DFT results

amorphous form of GaF3, reaction Ga* + 3 F* + Sn(acac)2(g) → Ga vacancy + GaF2(acac)(g) + SnF(acac)(g) at a top Ga atom (originally bonded to 5 F), 1.39 nm² cell; ωB97M-V//r²SCAN+rVV10 (remark: r2SCAN+rVV10 missed its lab check on which materials etch; one site of one small amorphous model); energy of the overall reaction per atom removed 1.72 eV
fluorinated wurtzite ZnO(10-10), with 11.9 F per nm², reaction Zn* + 2 F* + PEt3(g) → Zn vacancy + ZnF2(PEt3)(g) at a top Zn atom (originally bonded to 4 F and 1 O), 1.34 nm² cell; r²SCAN+rVV10 (remark: not checked against measurements; the surface is metastable, as it has a lower form); energy of the overall reaction per atom removed 1.49 eV
amorphous form of AlF3, reaction Al* + 3 F* + Ga(NMe2)3(g) → Al vacancy + AlF2(NMe2)(g) + GaF(NMe2)2(g) at a top Al atom (originally bonded to 5 F), 1.39 nm² cell; r²SCAN+rVV10 (remark: this method missed its lab check on which materials etch; one site of one small amorphous model); energy of the overall reaction per atom removed 4.55 eV
Cl-covered monoclinic HfO2(-111), 9.2 Cl atoms/nm², reaction Hf* + 4 Cl* + 4 Hacac(g) → Hf vacancy + Hf(acac)4(g) + 4 HCl(g) at a top Hf atom (originally bonded to 4 O and 3 Cl), 1.31 nm² cell; ωB97M-V//r²SCAN+rVV10 (remark: r2SCAN+rVV10 missed its lab check on which materials etch; includes the strain of a crowded layer; may include a rearrangement of the surface); energy of the overall reaction per atom removed 0.57 eV
CuCl2(001) surface, reaction Cu* + 2 Cl* + N2H4(g) → Cu vacancy + CuCl2(N2H4)(g) at a top Cu atom (originally bonded to 4 Cl), 1.67 nm² cell; r²SCAN+rVV10 (remark: not checked against measurements; a lower magnetic state may exist); energy of the overall reaction per atom removed 2.04 eV
bulk SrF2 in Fm-3m, etch reaction SrF2(s) + Hacnac(g) → SrF(acnac)(g) + HF(g) (acnac = 4-iminopent-2-en-2-olate); rev-vdW-DF2//r²SCAN+rVV10 (remark: only r2SCAN+rVV10 has a lab check's verdict); energy of the overall reaction per atom removed 4.22 eV
ScF3 (100) facet at its site of sixfold coordination, reaction Sc* + 3 F* + Hacac(g) → Sc vacancy + ScF2(acac)(g) + HF(g) at a top Sc atom (originally bonded to 6 F), 1.62 nm² cell; rev-vdW-DF2//r²SCAN+rVV10 (remark: r2SCAN+rVV10 missed its lab check on which materials etch; includes a rearrangement of the surface; the vacancy's form may be peculiar to r2SCAN+rVV10); energy of the overall reaction per atom removed 3.53 eV
HfF4(100) surface, reaction Hf* + 4 F* + 4 HI(g) → Hf vacancy + HfI4(g) + 4 HF(g) at a top Hf atom (originally bonded to 6 F), 1.52 nm² cell; r²SCAN+rVV10 (remark: this method missed its lab check on which materials etch); energy of the overall reaction per atom removed 4.95 eV
clean (0001) facet of α-Al2O3, reaction Al* + 3 HCl(g) + PMe3(g) → Al vacancy holding 3 H + AlCl3(PMe3)(g) at a top Al atom (originally bonded to 3 O), 1.37 nm² cell; RPBE//r²SCAN+rVV10 (remark: not checked against measurements); energy of the overall reaction per atom removed -2.48 eV
amorphous AlOF, reaction Al* + 3 F* + 2 NH3(g) → Al vacancy + AlF3(NH3)2(g) at a top Al atom (originally bonded to 4 F and 2 O), in a rebuilt form of the surface, 1.39 nm² cell; ωB97M-V//r²SCAN+rVV10 (remark: not checked against measurements; one site of one small amorphous model); energy of the overall reaction per atom removed 2.68 eV
bulk PbF2 in Fm-3m, etch reaction PbF2(s) + Hacac(g) → PbF(acac)(g) + HF(g); HSE06-D3(BJ)//r²SCAN+rVV10 (remark: only r2SCAN+rVV10 has a lab check's verdict); energy of the overall reaction per atom removed 2.08 eV
fluorinated β-Ga2O3(010) with 11.6×10¹⁴ F/cm², reaction Ga* + 3 F* + 3 Hhfac(g) → Ga vacancy + Ga(hfac)3(g) + 3 HF(g) at a top Ga atom (originally bonded to 3 F and 2 O), 1.37 nm² cell; ωB97M-V//r²SCAN+rVV10 (remark: r2SCAN+rVV10 missed its lab check on which materials etch; the surface is metastable, as it has a lower form); energy of the overall reaction per atom removed 3.31 eV